Simulation summary

## MnP-type PdGe, r²SCAN geometry, b < a < c setting
GGA-PBEsol results
⟨vF⟩: 7.71 ×10⁵ m/s